crystal	case	theory	remark	average tail tilt angle from the surface normal [degrees]
pristine Ta(110)	ordered monolayer of the sulfonic acid C10H5F17O3S (R-SO3H → RSO3* + ½ H2, R = 1H,1H,2H,2H-perfluorodecyl), packing density 3.72 molecules/nm², 2 per supercell	rev-vdW-DF2	this kind of calculation missed its lab check; such tilts were far too large	15
anatase-type TiO$_2$ with a clean exposed (101) plane	ordered monolayer of the phosphonic acid C11H26NO3P (R-PO(OH)2 → RPO3H* + H*, R = 11-aminoundecyl, H* on a surface anion), packing density 5.17 molecules/nm², 2 per supercell	rev-vdW-DF2	this kind of calculation missed its lab check; such tilts were far too large; protons moved, so the layer isn't quite the equation's product	25.5
pristine GaN(10$\bar{1}$0)	ordered monolayer of the alcohol C10H5F17O (R-OH → RO* + H*, R = 1H,1H,2H,2H-perfluorodecyl, H* on a surface anion), packing density 2.43 molecules/nm², 2 per supercell	rev-vdW-DF2	this kind of calculation missed its lab check; such tilts were far too large	53.5
clean rutile GeO$_2$ (110) surface	ordered monolayer of the amine C18H39N (R-NH2 → RNH2*, R = octadecyl), packing density 3.74 molecules/nm², 2 per supercell	rev-vdW-DF2	this kind of calculation missed its lab check; sensitive to the slab's thickness; such tilts were far too large	48